TiMoC$_2$ (space group #166) / RPBE / DOS within ~0.2 eV of E$_F$ 0.326 states/eV per atom / mean magnitude of the group velocity on the Fermi surface 5.308 10⁵ m/s
Ni$_4$N (space group #215), keeping the Mn$_4$N lattice / LAK / DOS within ~0.2 eV of E$_F$ 0.821 states/eV per atom
osbornite (TiN), ε$_{biax}$ = +3.6% in the (001) plane / DFT-LDA / DOS within ~0.2 eV of E$_F$ 0.426 states/eV per atom / mean magnitude of the group velocity on the Fermi surface 6.996 10⁵ m/s / E(ε) − E(0) 48.48 meV atom⁻¹ / average in-plane stress (σ$_{xx}$ + σ$_{yy}$)/2 (tensile > 0) 21.86 GPa
YAlAs$_2$ (space group #123) / WC (remark: doubtful) / DOS within ~0.2 eV of E$_F$ 0.261 states/eV per atom
HfMoN$_2$ (space group #187) / r2SCAN meta-GGA / DOS within ~0.2 eV of E$_F$ 0.385 states/eV per atom / mean magnitude of the group velocity on the Fermi surface 4.673 10⁵ m/s
niccolite (NiAs) / DFT-LDA / DOS within ~0.2 eV of E$_F$ 0.609 states/eV per atom / mean magnitude of the group velocity on the Fermi surface 5.248 10⁵ m/s
PtPd$_2$NiGe$_4$ (space group #6), ε$_{biax}$ = -1.5% in the (001) plane / DFT (PBE) / DOS within ~0.2 eV of E$_F$ 0.352 states/eV per atom / E(ε) − E(0) 3.871 meV atom⁻¹ / average in-plane stress (σ$_{xx}$ + σ$_{yy}$)/2 (tensile > 0) -2.580 GPa
Mo$_5$Ag (space group #10), -2% axial strain in the [001] direction / DFT (PBE) / DOS within ~0.2 eV of E$_F$ 0.622 states/eV per atom / E(ε) − E(0) 3.367 meV atom⁻¹ / σ$_{uniaxial}$ (tensile > 0) -3.309 GPa
RuNiSi2 (space group P4/mmm), at 6 GPa / DFT (PBE) / DOS within ~0.2 eV of E$_F$ 0.343 states/eV per atom / mean magnitude of the group velocity on the Fermi surface 4.744 10⁵ m/s
Pd$_2$GeSi (space group #26) / r2SCAN meta-GGA / DOS within ~0.2 eV of E$_F$ 0.238 states/eV per atom
MoSiC2 (space group P3m1), +2.4% biaxial strain in the (0001) plane, other dimensions held / DFT (PBEsol) / DOS within ~0.2 eV of E$_F$ 0.313 states/eV per atom / mean magnitude of the group velocity on the Fermi surface 3.333 10⁵ m/s
NbSSe (space group #164) / LDA (VWN) / DOS within ~0.2 eV of E$_F$ 0.910 states/eV per atom
Au$_2$AgSn (space group #187) / DFT (PBEsol) / DOS within ~0.2 eV of E$_F$ 0.508 states/eV per atom
Co2AgAl2 (space group R-3m) / DFT (PBEsol) / DOS within ~0.2 eV of E$_F$ 0.905 states/eV per atom / spin polarization P close to the Fermi level -54.16 % / highest spin magnetic moment among all atomic sites 1.269 μ_B / direction-averaged ω$_p$ 4.598 eV / Drude plasma frequency for light polarized in the basal plane 4.721 eV / ω$_p$ ∥ c 4.344 eV
Pb$_3$C$_2$Ge (space group #156) / DFT-LDA / DOS within ~0.2 eV of E$_F$ 0.219 states/eV per atom
Zr5TaC4 (space group P3m1) / DFT (PBE) / DOS within ~0.2 eV of E$_F$ 0.540 states/eV per atom
SrCuOS (space group Pmmm) / DFT-LDA (remark: doubtful) / DOS within ~0.2 eV of E$_F$ 0.323 states/eV per atom
TiSnSe$_4$, nanosheet / DFT (PBEsol) / DOS within ~0.2 eV of E$_F$ 0.223 states/eV per atom
HfCo$_2$Si (space group #123) / rev-vdW-DF2 / DOS within ~0.2 eV of E$_F$ 0.681 states/eV per atom
ZrW$_2$N$_3$ (space group #139) / optB86b-vdW / DOS within ~0.2 eV of E$_F$ 0.527 states/eV per atom
Pt$_2$PdNiSi$_4$ (space group #6), 4 GPa / DFT (PBE) / DOS within ~0.2 eV of E$_F$ 0.274 states/eV per atom
SrFeCO2 (space group P4/mmm), +1.5% uniaxial strain along [001] / DFT (PBE) / DOS within ~0.2 eV of E$_F$ 0.354 states/eV per atom / spin polarization P close to the Fermi level 0.42 % / highest spin magnetic moment among all atomic sites 2.133 μ_B / E(ε) − E(0) 2.438 meV atom⁻¹ / σ$_{uniaxial}$ (tensile > 0) 4.382 GPa
TiNbRu4IrAl3 (space group Amm2) / SCAN / DOS within ~0.2 eV of E$_F$ 0.319 states/eV per atom
Mn$_3$Co$_3$Pt$_2$ (space group #99), ε$_{biax}$ = -1% in the (001) plane / DFT (PBEsol) (remark: not the ground state) / DOS within ~0.2 eV of E$_F$ 1.017 states/eV per atom / spin polarization P close to the Fermi level -26.54 % / highest spin magnetic moment among all atomic sites 3.381 μ_B